{"formula": "tetragonal RbHg₄As₃", "sg": "P4/mmm, #123", "case": "Se dopant on an As site (1-fold site), Se doping level: 16.7%", "xc": "r2SCAN", "density of states within about 0.4 eV of the Fermi energy [states/eV per atom]": 0.305}
{"formula": "rhombohedral ordered Ta₀.₅Nb₀.₅C", "sg": "R-3m, #166", "xc": "PBE", "density of states within about 0.4 eV of the Fermi energy [states/eV per atom]": 0.334}
{"formula": "hexagonal Nb₂WMoS₈", "sg": "P-6m2, #187", "xc": "PBE", "remark": "doubtful", "density of states within about 0.4 eV of the Fermi energy [states/eV per atom]": 0.358}
{"formula": "trigonal NbSiC₂", "sg": "P3m1, #156", "case": "N dopant on a C site (site 1 of 6), N doping level: 16.7%", "xc": "optB88-vdW", "density of states within about 0.4 eV of the Fermi energy [states/eV per atom]": 0.404}
{"formula": "tetragonal PtIr₂Au₃", "sg": "P4mm, #99", "xc": "r2SCAN", "density of states within about 0.4 eV of the Fermi energy [states/eV per atom]": 0.613}
{"formula": "trigonal tantalum disilicide", "sg": "P3₂12, #153", "case": "neutral O interstitial defect, 27-site supercell", "xc": "PBEsol", "density of states within about 0.4 eV of the Fermi energy [states/eV per atom]": 0.286}
{"formula": "orthorhombic ordered NbAs₀.₅P₀.₅", "sg": "Imm2, #44", "xc": "TPSS", "density of states within about 0.4 eV of the Fermi energy [states/eV per atom]": 0.260}
{"formula": "orthorhombic NbW₃B₄", "sg": "Amm2, #38", "case": "N dopant on a B site (site 3 of 3), 1 in every 12 substituted", "xc": "revPBE", "density of states within about 0.4 eV of the Fermi energy [states/eV per atom]": 0.366}
{"formula": "rhombohedral Al₂CS", "sg": "R-3m, #166", "case": "neutral missing C atom, 28-site supercell", "xc": "PBE", "density of states within about 0.4 eV of the Fermi energy [states/eV per atom]": 0.159}
{"formula": "trigonal NbWS₃Se", "sg": "P3m1, #156", "xc": "LDA", "remark": "doubtful", "density of states within about 0.4 eV of the Fermi energy [states/eV per atom]": 0.388}
{"formula": "rhombohedral V₃MoO₆", "sg": "R3, #146", "xc": "vdW-DF", "remark": "doubtful: the result may owe much to the strain of another method's geometry", "density of states within about 0.4 eV of the Fermi energy [states/eV per atom]": 0.575, "spin polarization P close to the Fermi level [%]": 64.54}
{"formula": "PtNi3Al4", "sg": "R3", "case": "Ga substituting for Al (next to 6 Al, 6 Ni and 1 Pt), 12.5% Ga", "xc": "PW91", "remark": "doubtful", "density of states within about 0.4 eV of the Fermi energy [states/eV per atom]": 0.263}
{"formula": "HfZrTaSe₆", "case": "2D sheet", "xc": "r2SCAN", "density of states within about 0.4 eV of the Fermi energy [states/eV per atom]": 0.319}
{"formula": "(010)-oriented orthorhombic palladium monogermanide surface", "case": "slab thickness = 7.1 Å", "xc": "PBE", "density of states within about 0.4 eV of the Fermi energy [states/eV per atom]": 0.435}
{"formula": "1T-TiSe2", "sg": "P-3m1", "case": "Nb substituting for Ti, under -3.6% of biaxial strain in the (0001) plane, 1 in 9", "xc": "PBE+D3(BJ)", "density of states within about 0.4 eV of the Fermi energy [states/eV per atom]": 0.384}
{"formula": "monoclinic Ti₃WSi₈", "sg": "C2, #5", "xc": "PBE", "density of states within about 0.4 eV of the Fermi energy [states/eV per atom]": 0.408}